First-principles data

At the r2SCAN+rVV10 level, Ca/Ti co-substituted wurtzite GaN with cation-site fractions of 16.7% Ca and 16.7% Ti (zero external stress, single Ga32Ca8Ti8N48 SQS cell, lowest-lying free (unconstrained) switching path found, 48-f.u. cell) shows a volume per cation site at the transition state of 25.00 Å^3, an axial ratio c/a of the saddle-point configuration of 1.582 and a calculated E_gap (at the transition state) of 1.60 eV.
At the r2SCAN+rVV10 level, HfO2:Si (Pca2₁, Si on 6.25% of cation sites) (-3% biaxially strained (001) film, disorder represented by a single Hf30Si2O64 SQS, concerted polarization flip via Pbcm as the oxygens pass between cations from one side of their plane to the other) shows a volume per cation site at the transition state of 31.50 Å^3 and a calculated E_gap (at the transition state) of 4.53 eV.
At the r2SCAN+rVV10 level, bismuth-doped tetragonal Hf0.5Zr0.5O2 (space group P42/nmc) with Bi on 18.8% of its cation sites and compensating vacancies on 4.69% of its O sites (σ = 0, single SQS configuration, Hf13Zr13Bi6O61) (remark: the tetragonal cell is distorted, and is tetragonal only on average) shows a cell volume divided by the number of cation sites of 34.73 Å^3.
At the r2SCAN+rVV10 level, zinc blende AlN with Ca on 8.33% of the cation sites and Ge on 8.33% of the cation sites (stress-free, one quasi-random Al40Ca4Ge4N48 cell) shows a cell volume divided by the number of cation sites of 21.86 Å^3.
At the r2SCAN+rVV10 level, orthorhombic Pca2_1 HfO2 with Al and Ti on 12.5% and 6.25% of the cation sites and compensating V_O on 3.12% of the O sites (unstressed, a single quasi-random Hf26Al4Ti2O62 supercell, uniform P reversal in which polar and spacer layers trade places) (remark: the polar phase is strongly distorted) shows a volume per cation site at the transition state of 32.43 Å^3 and a calculated E_gap (at the transition state) of 3.36 eV.
At the r2SCAN+rVV10 level, wurtzite Al0.67Sc0.33N with Mg on 4.17% of the cation sites and Hf on 4.17% of the cation sites (stress-free, one quasi-random Al28Sc16Hf2Mg2N48 cell) shows a cell volume divided by the number of cation sites of 23.52 Å^3, an axial ratio of 1.514 and a mean dimensionless internal parameter, u of 0.3983.
According to r2SCAN+rVV10, Mg/Si co-substituted wurtzite AlN with cation-site fractions of 25% Mg and 25% Si (σ = 0, single SQS configuration, Al24Mg12Si12N48) has a cell volume divided by the number of cation sites of 21.04 Å^3, an axial ratio of 1.594 and a mean dimensionless internal parameter, u of 0.3824.
According to r2SCAN+rVV10, polar orthorhombic (Pca21) ZrO2 with Sm on 6.25% of the cation sites and compensating vacancies on 1.56% of the O sites (0 GPa, one Zr30Sm2O63 quasirandom supercell, spatially uniform +P to −P switching, cross-plane oxygen motion through Pbcm) (remark: 4f levels left out) has a volume per cation site at the transition state of 33.64 Å^3 and a calculated E_gap (at the transition state) of 3.70 eV.
At the r2SCAN+rVV10 level, o-HfO2 (Pca2₁, polar) (film orientation (111), biaxial strain ε = +2%) shows a cell volume divided by the number of cation sites of 33.88 Å^3, a mean polar displacement of the anions from their fluorite sites of 0.266 Å and a (σ_xx + σ_yy)/2 with z along the plane normal, tensile positive of 7.1 GPa.
At the r2SCAN+rVV10 level, wurtzite ZnO doped with 66.7% Mg on the cation sites ((0001) thin film, +2% epitaxial strain, one Mg32Zn16O48 SQS supercell, lowest unconstrained path found for ferroelectric switching of 48 f.u.) shows a volume per cation site at the transition state of 21.05 Å^3, an axial ratio c/a of the saddle-point configuration of 1.325 and a calculated E_gap (at the transition state) of 2.89 eV.
At the r2SCAN+rVV10 level, wurtzite Al0.75Sc0.25N doped with 50% Ga on the cation sites (stress-free, single Ga24Sc12Al12N48 special quasirandom structure, collective polarization reversal through the hexagonal-BN-like intermediate) shows a volume per cation site at the transition state of 22.43 Å^3, an axial ratio c/a of the saddle-point configuration of 1.309 and a calculated E_gap (at the transition state) of 2.43 eV.
At the r2SCAN+rVV10 level, polar orthorhombic (Pca21) ZrO2 with Al on 12.5% of the cation sites and Nb on 12.5% of the cation sites (stress-free, one quasi-random Zr24Al4Nb4O64 cell, uniform polarization reversal with the polar and spacer layers swapping roles) shows a volume per cation site at the transition state of 33.43 Å^3 and a calculated E_gap (at the transition state) of 3.53 eV.
At the r2SCAN+rVV10 level, polar orthorhombic (Pca21) HfO2 with Ca on 3.12% of the cation sites and compensating vacancies on 1.56% of the O sites ((111) thin film, -1% epitaxial strain, one Hf31CaO63 SQS supercell, lowest unconstrained path found for ferroelectric switching of 32 f.u.) shows a volume per cation site at the transition state of 33.24 Å^3 and a calculated E_gap (at the transition state) of 4.19 eV.
According to r2SCAN+rVV10, Zr-doped layered hexagonal GaN with charge-compensating cation vacancies (Zr on 6.25%, vacancies on 2.08% of cation sites), layers held flat (σ = 0, single SQS configuration, Ga44Zr3N48) has a cell volume divided by the number of cation sites of 22.67 Å^3 and an axial ratio of 1.427.
According to r2SCAN+rVV10, Ca/Ti co-substituted wurtzite GaN with cation-site fractions of 8.33% Ca and 8.33% Ti (zero external stress, single Ga40Ca4Ti4N48 SQS cell, lowest-lying free (unconstrained) switching path found, 48-f.u. cell) has a volume per cation site at the transition state of 24.13 Å^3, an axial ratio c/a of the saddle-point configuration of 1.620 and a calculated E_gap (at the transition state) of 2.04 eV.
At the r2SCAN+rVV10 level, polar orthorhombic (Pca21) HfO2 with V on 3.12% of the cation sites and N on 1.56% of the anion sites (0 GPa, one Hf31VO63N quasirandom supercell, spatially uniform +P to −P switching, cross-plane oxygen motion through Pbcm) shows a volume per cation site at the transition state of 32.17 Å^3 and a calculated E_gap (at the transition state) of 2.52 eV.
According to r2SCAN+rVV10, orthorhombic Pca2_1 HfO2 with Al and Ce on 12.5% and 6.25% of the cation sites and compensating V_O on 3.12% of the O sites (σ = 0, single SQS configuration, Hf26Al4Ce2O62) has a cell volume divided by the number of cation sites of 32.89 Å^3 and a mean polar displacement of the anions from their fluorite sites of 0.222 Å.
At the r2SCAN+rVV10 level, wurtzite AlN with Sc on 25% of the cation sites ((0001) film at +3% biaxial strain, one quasi-random Al36Sc12N48 cell) shows a cell volume divided by the number of cation sites of 22.97 Å^3, an axial ratio of 1.454, a mean dimensionless internal parameter, u of 0.4076 and a (σ_xx + σ_yy)/2 with z along the plane normal, tensile positive of 9.0 GPa.
At the r2SCAN+rVV10 level, polar orthorhombic (Pca21) HfO2 with V on 6.25% of the cation sites and N on 3.12% of the anion sites (σ = 0, single SQS configuration, Hf30V2O62N2) shows a cell volume divided by the number of cation sites of 32.99 Å^3 and a mean polar displacement of the anions from their fluorite sites of 0.271 Å.
According to r2SCAN+rVV10, polar orthorhombic (Pca21) Hf0.5Zr0.5O2 with Gd on 6.25% of the cation sites and compensating vacancies on 1.56% of the O sites ((111) film, +1% biaxial strain, Hf15Zr15Gd2O63 SQS cell, homogeneous polarization switching via the tetragonal phase) (remark: the tetragonal structure is distorted; 4f levels left out) has a volume per cation site at the transition state of 34.16 Å^3 and a calculated E_gap (at the transition state) of 4.10 eV.
According to r2SCAN+rVV10, polar orthorhombic (Pca21) ZrO2 with Ca on 3.12% of the cation sites and compensating vacancies on 1.56% of the O sites (clamped to the polar phase's (001) plane at -3% biaxial strain, in its own lowest orientation, one quasi-random Zr31CaO63 cell) has a cell volume divided by the number of cation sites of 33.51 Å^3 and a (σ_xx + σ_yy)/2 with z along the plane normal, tensile positive of -5.1 GPa.
According to r2SCAN+rVV10, Al/Ta co-substituted Pca2₁ ZrO2 (Al on 12.5% of cation sites, Ta on 12.5% of cation sites) (unstressed, a single quasi-random Zr24Al4Ta4O64 supercell, uniform P reversal in which polar and spacer layers trade places) has a volume per cation site at the transition state of 34.40 Å^3 and a calculated E_gap (at the transition state) of 4.32 eV.
At the r2SCAN+rVV10 level, Zn/V co-doped rocksalt AlN with 25% Zn and 12.5% V on the cation sites (σ = 0, single SQS configuration, Al30Zn12V6N48) shows a cell volume divided by the number of cation sites of 17.58 Å^3.
According to r2SCAN+rVV10, layered hexagonal (held flat) AlN with B on 4.17% of the cation sites (clamped to the wurtzite phase's (0001) plane at +2% biaxial strain, one quasi-random Al46B2N48 cell) has a cell volume divided by the number of cation sites of 18.67 Å^3, an axial ratio of 1.387 and a (σ_xx + σ_yy)/2 with z along the plane normal, tensile positive of -17.2 GPa.